cubic Co4Na3Si4 (I-43m)
functional: PBE
a-axis length: 7.045 angstrom

rhombohedral CNZr2 (R-3m), -1% (0001) biaxial strain
functional: PBEsol
a-axis length: 3.231 angstrom
cell length c: 16.10 angstrom
density: 7.134 g/cm³
mean nearest-neighbour (NN) spacing: 2.295 angstrom
minimum first-shell coordination distance d_min of N: 2.305 angstrom
distance from nitrogen to the furthest atom in its first coordination sphere: 2.305 angstrom

trigonal C2Si2SnTi (P3m1), at 8 GPa
functional: PBEsol
a-axis length: 3.038 angstrom
cell length c: 10.08 angstrom
density: 5.083 g/cm³
mean nearest-neighbour (NN) spacing: 2.031 angstrom
minimum first-shell coordination distance d_min of C: 1.851 angstrom
distance from carbon to the furthest atom in its first coordination sphere: 1.876 angstrom

Pd2Se3S (P21), -0.5% uniaxial strain along [010]
functional: rev-vdW-DF2
a-axis length: 5.773 angstrom
b-axis length: 5.845 angstrom
cell length c: 7.433 angstrom
density: 6.380 g/cm³
mean nearest-neighbour (NN) spacing: 2.355 angstrom
minimum first-shell coordination distance d_min of S: 2.279 angstrom

cubic Co7Ge6Zr4 (Im-3m)
functional: PBE
a-axis length: 7.882 angstrom
density: 8.228 g/cm³
mean nearest-neighbour (NN) spacing: 2.521 angstrom
minimum first-shell coordination distance d_min of Co: 2.433 angstrom
distance from cobalt to the furthest atom in its first coordination sphere: 2.513 angstrom

trigonal Ga2SeTe (P-3m1), +1% (0001) biaxial strain
functional: PBE+D3(BJ)
a-axis length: 3.973 angstrom
cell length c: 16.17 angstrom
density: 5.200 g/cm³
mean nearest-neighbour (NN) spacing: 2.523 angstrom
minimum first-shell coordination distance d_min of Se: 2.539 angstrom
distance from selenium to the furthest atom in its first coordination sphere: 2.539 angstrom

WMoSSe3 (P3m1)
functional: PBE+D3(BJ)
a-axis length: 3.246 angstrom
cell length c: 25.20 angstrom
density: 7.924 g/cm³
mean nearest-neighbour (NN) spacing: 2.490 angstrom
minimum first-shell coordination distance d_min of Mo: 2.413 angstrom
distance from molybdenum to the furthest atom in its first coordination sphere: 2.529 angstrom

rhombohedral C5Si4Sn (R3m)
functional: LDA
a-axis length: 3.162 angstrom
cell length c: 38.95 angstrom
density: 4.299 g/cm³
mean nearest-neighbour (NN) spacing: 1.890 angstrom
minimum first-shell coordination distance d_min of Sn: 2.042 angstrom
distance from tin to the furthest atom in its first coordination sphere: 2.176 angstrom